Computed values

Within GGA-PBEsol, BaCa3Sn2Sb4 [C2] is found to have an atomic volume of 30 Å^3/atom.
Within HISS, a neutral Li_i center in Ni2PbPtO6 [R3, no. 146] (40-atom cell) is found to have a total spin moment per cell of 0.062 Bohr magnetons and a largest local magnetic moment (spin contribution) of 1.726 Bohr magnetons.